crystal  symmetry  case  method  remark  result
Fe2Si  P-3m1  -  PBE  -  magnetization M 0.7 μB/atom
BiSb3Se2Te4  Cm  two-dimensional crystal, 2-layer-thick film  r²SCAN+D4  doubtful  E_vac − E_VBM 4.9 eV
2H-TaS2  -  two-dimensional crystal, 2-layer-thick film  PBE+D3(BJ)  -  nearest-neighbor distance averaged over all atoms 2.469 Å; z_max − z_min of the atomic positions 9.167 Å; mean interlayer distance 6.028 Å
ZrHf3Se8  P-4m2  -  r2SCAN  -  length of lattice vector a 5.291 Å; lattice constant c 11.39 Å